Calculations on Fe4Co3Ni intermetallic (Pmm2) with DFT (PBEsol) yield a longest center-to-vertex distance in the Ni coordination polyhedron of 2.548 angstrom.

With DFT (PBEsol), we obtain for the strontium zirconium nickel phosphide SrZrNi4P4 (C2/m) (at a pressure of 6 GPa) a longest center-to-vertex distance in the Ni coordination polyhedron of 2.314 angstrom and a dilatation ΔV/V of -3.460 %.